Computed values

At the r²SCAN+SOC level, AgCu2SbTe4 (I-42m) shows an average volume per atom of 30 A^3/atom. At the r2SCAN level, monoclinic NaY2AgSe4 (P2/m, #10) (under uniaxial strain of -2% in the [010] direction) shows a total energy per atom referenced to zero strain of 2.695 meV/atom and a uniaxial tensile stress (negative in compression) of -1.747 GPa. At the PBEsol level, orthorhombic HfCuGaAl (Pmmm, #47) shows an electron-phonon resistivity at 300 K of 13 μΩ·cm. At the HSE06 level, Ba2SrNa (P4mm) shows a density of states N(E) averaged over approximately EF ± 0.2 eV of 1.047 states/eV per atom and an average Fermi velocity of 2.332 10⁵ m/s. At the r2SCAN level, monoclinic Na2CdGeSeS3 (Cm, #8) shows an average volume per atom of 22 A^3/atom. According to PBEsol, orthorhombic Rb2PN5 (Fmmm, #69) has an average volume per atom of 20 A^3/atom. At the WC level, tetragonal PtCd3 (P4/mmm, #123) (in the PtAu3 lattice) (remark: doubtful) shows an average Fermi velocity of 8.689 10⁵ m/s. At the PET-OMAD-S (machine-learned potential) level, rhombohedral RuPt2Al4 (R-3m, #166) shows an average volume per atom of 15 A^3/atom. At the PBEsol level, tetragonal MgTi2Zn (P4mm, #99) (remark: without LO-TO splitting) shows a highest Γ-point phonon frequency of 270 cm⁻¹. At the PBEsol level, triclinic AlIn3S2Se4 (P1, #1) shows an incompressibility of 24 GPa. At the PBEsol level, monoclinic La6As2SbBi3 (C2/m, #12) shows an E_f of -1.2 eV atom⁻¹. According to HSE06, cubic Nb (columbium) (Pm-3n, #223) has a density of states N(E) averaged over approximately EF ± 0.2 eV of 0.924 states/eV per atom. At the PBEsol level, RbZnAuS2 (Cmme) shows a static dielectric constant of 12. According to r2SCAN, cubic HfGe5N8 (F-43m, #216) has an average high-frequency dielectric constant of 6.907, a n∞ (orientational average) of 2.628 and a birefringence (ne − no) of 0.000. At the PBEsol level, triclinic CdHgIn2F10 (P-1, #2) shows a lowest optical phonon frequency at Γ (imaginary shown as negative) of 47.41 cm⁻¹, an average high-frequency dielectric constant of 2.611 and a n∞ (orientational average) of 1.616. At the LDA level, trigonal Ge4TeSe7 (P3m1, #156) shows an E_f of -0.1 eV atom⁻¹.